First-principles data

MnFeGe$_{2}$ [P4/mmm], P4/mmm ordered phase, 33% dissimilar pairs
functional: PET-OMat-S (machine-learned potential)
total energy with respect to the P4/mmm configuration with 67% unlike-atom pairs: 6.539 meV/atom